r2SCAN+rVV10 run on Hg3CdAu8O16 (P-4) finished: ΔHf = -0.4 eV/atom
r2SCAN+rVV10 run on HgPo (Pnnm, No. 58) finished: ΔHf = 0.0 eV/atom
r2SCAN+rVV10 run on BiO6PtSb (P312, No. 149) finished: ΔHf = -1.3 eV/atom
r2SCAN+rVV10 run on S4Y2Zn (Fd-3m, No. 227) finished: ΔHf = -1.9 eV/atom
r2SCAN run on LaO3Sr2 (P-3m1, No. 164) finished: ΔHf = -3.0 eV/atom
r2SCAN run on CPa2Pb (R-3m, No. 166) finished: ΔHf = -0.4 eV/atom
r2SCAN+U run on B2MnNiO6 (R-3, No. 148) finished: ΔHf = -2.1 eV/atom
r2SCAN+rVV10 run on Hg2Se4Si (Pc, No. 7) finished: ΔHf = -0.4 eV/atom
r2SCAN run on Cs6O (I4/mmm, No. 139) finished: ΔHf = -0.5 eV/atom
r2SCAN+rVV10 run on Ag3Cs2DyTe4 (Pnma, No. 62) finished: ΔHf = -0.9 eV/atom
PBEsol run on CaZn (Pm-3m, No. 221) finished: ΔHf = -0.2 eV/atom
r2SCAN+rVV10 run on GeAs2Te4 (Cm) finished: ΔHf = 0.0 eV/atom
HSE06 run on Mg5N6Si2 (C222, No. 21) finished: ΔHf = -0.7 eV/atom
r2SCAN+rVV10 run on InF3 (R-3c) finished: ΔHf = -2.8 eV/atom [experimental value: formation enthalpy -1189.9 kJ/mol (298 K)]
HSE06+D3 run on Cl2OTi (P63/mmc, No. 194) finished: ΔHf = -2.0 eV/atom
r2SCAN run on B5ThY (P21/c, No. 14) finished: ΔHf = -0.6 eV/atom
r2SCAN+rVV10 run on In2O (P-3m1) finished: ΔHf = -0.8 eV/atom
r2SCAN+rVV10 run on Sb2Te3Y3 (I4/mmm, No. 139) finished: ΔHf = -1.4 eV/atom
HSE06 run on BeSi4O9 (Cccm) finished: ΔHf = -2.8 eV/atom
HSE06+D3 run on GeSe2 (C2/c) finished: ΔHf = -0.3 eV/atom [experimental value: GeSe2 (phase not stated): formation enthalpy -93.2 kJ/mol (single crystal, 298.15 K, mean of two discrepant calorimetric methods, uncertainty 12 kJ/mol, fluorine combustion)]
r2SCAN+rVV10 run on Ba3O5S2Sn2 (I213, No. 199) finished: ΔHf = -2.1 eV/atom
r2SCAN+U run on BiCrO3 (R3c) finished: ΔHf = -1.9 eV/atom
r2SCAN+rVV10 run on B3H2N3 (P21/m, No. 11) finished: ΔHf = -1.0 eV/atom
r2SCAN run on Na2LiMg2In3 (P-4m2) finished: ΔHf = -0.2 eV/atom
r2SCAN run on Ca4H12Rh (Im-3m, No. 229) finished: ΔHf = -0.4 eV/atom
r2SCAN+rVV10 run on Bi3IrMg3Pt2 (P3m1, No. 156) finished: ΔHf = -0.4 eV/atom
optB86b-vdW run on Cu4Se3 (R-3m, No. 166) finished: ΔHf = -0.1 eV/atom
HSE06 run on beta-MnO2 finished: ΔHf = -1.6 eV/atom [experimental value: formation enthalpy -520.03 kJ/mol, or -1.7966 eV/atom (pyrolusite, 298 K)]
r2SCAN run on BeN4P2 (R-3, No. 148) finished: ΔHf = -0.9 eV/atom
r2SCAN run on MgTe3Zr2 (R-3m, No. 166) finished: ΔHf = -0.8 eV/atom
PBE0 run on AlC4N14NaOSi6 (P21, No. 4) finished: ΔHf = -0.8 eV/atom
HSE06 run on Pd3Pt5Se8 (Pm, No. 6) finished: ΔHf = -0.5 eV/atom